When Si (Fd-3m) (under a constant hydrostatic tension of 2 GPa, in tension along [100], other stresses relaxed, stress and strain counted from the hydrostatic state) is calculated with GGA-PBEsol, the true stress at 30% elongation is 23.0 GPa.